First-principles data

We ran OFR2 on a neutral Zr vacancy (site 2 of 5) in tetragonal Mg<sub>3</sub>HfZr<sub>12</sub> (P4/mmm, No. 123) (32-atom supercell, referenced to the pure elements) (remark: doubtful: it includes the strain energy of another functional's geometry) and found that its formation energy is 2.55 eV.
When the (10-11) rhombohedral Y<sub>4</sub>SeS<sub>2</sub> surface (R-3m, No. 166) (6.6 Å thick) is calculated with BEEF-vdW, the density of states within about 0.2 eV of the Fermi level is 0.970 states/eV per atom.
We ran DFT-PBEsol on Ti5WGe2Si2 (Cmmm) and found that its volume is 15.0 Å³/atom.
When trigonal Ir<sub>5</sub>Co<sub>9</sub> (P3m1, No. 156) is calculated with DFT (LDA), the density of states within about 0.4 eV of the Fermi level is 1.228 states/eV per atom, the spin polarisation near the Fermi level is -6.39 % and the largest spin moment on one atom is 1.713 μB.
When a neutral B interstitial in hexagonal Mg<sub>14</sub>NiSn (P-6m2, No. 187) (32-atom supercell, referenced to the pure elements) is calculated with DFT-PBEsol, the formation energy is 0.88 eV.
We ran DFT-PBEsol on a (110) film of WRu3Al2 (about 8 Å thick ({110} on the underlying cubic axes), with Cu for the outermost Al) and found that its density of states within about 0.2 eV of the Fermi level is 0.875 states/eV per atom.
When a neutral Mo vacancy (next to 2 Mo and 6 Ta) in rhombohedral Ta<sub>2</sub>Mo<sub>5</sub> (R-3m, No. 166) (28-atom supercell, Ta-rich conditions) is calculated with MS-PBEl (remark: doubtful: it includes the strain energy of another functional's geometry), the formation energy is 3.69 eV.
We ran OFR2 on a neutral Cu-on-Mn antisite in cubic LiCu<sub>3</sub>MnS<sub>4</sub> (P-43m, No. 215) (36-atom supercell, referenced to the pure elements) (remark: doubtful: it includes the strain energy of another functional's geometry) and found that its formation energy is 1.68 eV.
When triclinic ReSi<sub>11</sub>N<sub>16</sub> (P1, No. 1) is calculated with DFT-HSE06 (remark: doubtful), the largest spin moment on one atom is 0.491 μB.
We ran r2SCAN+D3(BJ) on a neutral Se vacancy (6-fold site) in HfSe5 (Cmcm) (36-atom cell) and found that its mean outward shift of the defect site's first shell of neighbours is -0.163 Å and its largest shift of a host atom is 0.533 Å.
We ran DFT-HSE06 on triclinic Sr<sub>2</sub>GeAsSb (P-1, No. 2) and found that its calculated band gap is 0.00 eV.
When the (101) tetragonal Fe<sub>5</sub>PtPd<sub>4</sub> surface (P4/mmm, No. 123) (10.6 Å thick) is calculated with DFT-HSE06, the calculated band gap is 0.00 eV.
When the (110) tetragonal ScNi<sub>2</sub>Zn surface (P4/mmm, No. 123) (6.6 Å thick) is calculated with DFT-PBEsol, the work function is 4.19 eV.
When monoclinic ordered InSbSe<sub>0.75</sub>S<sub>0.25</sub> (Cm, No. 8) is calculated with rev-vdW-DF2, the formation energy is -0.30 eV/atom.
We ran DFT-r2SCAN on rhombohedral Ta<sub>3</sub>FeCo<sub>7</sub>Sn (R3m, No. 160) (remark: doubtful: it includes the strain energy of another functional's geometry) and found that its energy of mixing from Ta3Fe8Sn and Ta3Co8Sn in the R3m structure is 2.499 meV/atom.
We ran r2SCAN+D4 on a neutral As vacancy in trigonal Ga<sub>6</sub>N<sub>2</sub>P<sub>3</sub>As (P3m1, No. 156) (48-atom supercell, referenced to the pure elements) (remark: doubtful) and found that its formation energy is 2.50 eV.
When a slab model of the (001) surface of AuBi (≈12-Å-thick layer) is calculated with DFT-PBEsol, the lattice constant a is 5.825 Å, the lattice constant b is 5.825 Å, the mean distance to the nearest neighbour is 2.837 Å and the height between the outermost atoms is 8.707 Å.
When S substituting for Se in kesterite-type MgCu<sub>2</sub>SnSe<sub>4</sub> (1 of 16 replaced) is calculated with DFT-HSE06, the calculated widest gap near the Fermi level is 1.127 eV and the calculated gap between filled and empty levels is 1.127 eV.
When monoclinic Zr<sub>4</sub>Ta<sub>2</sub>C<sub>5</sub> (C2/m, No. 12) is calculated with MS0, the density of states within about 0.4 eV of the Fermi level is 0.272 states/eV per atom.
When the (001) tetragonal CrAl<sub>2</sub> surface (I4<sub>1</sub>/amd, No. 141) (17.3 Å thick) is calculated with DFT (LDA) (remark: doubtful: it includes the strain energy of another functional's geometry), the surface energy is 1.91 J/m2.
We ran DFT-HSE06 on an ultrathin sheet of orthorhombic ordered MoS<sub>0.5</sub>Te<sub>1.5</sub> (Pmn2<sub>1</sub>, No. 31) (1-layer-thick film) (remark: doubtful) and found that its electron affinity is 3.53 eV.
We ran DFT-r2SCAN on the (100) tetragonal LuCu<sub>2</sub>Si<sub>2</sub> surface (I4/mmm, No. 139) (7.7 Å thick) and found that its mean distance to the nearest neighbour is 2.441 Å, its distance between the film's outermost nuclei is 6.146 Å and its shortest distance between two atoms is 2.304 Å.
We ran DFT (LDA) on the (11-20) surface of SrNiCuSi (R3m) (10.1 Å film) and found that its density of states within about 0.2 eV of the Fermi level is 0.652 states/eV per atom.
When the (110) cubic Cs<sub>2</sub>KNiF<sub>6</sub> surface (Fm-3m, No. 225) (9.4 Å thick) is calculated with DFT-PBEsol (remark: doubtful: the cell isn't fully relaxed), the magnetic moment is 0.10 μB/atom.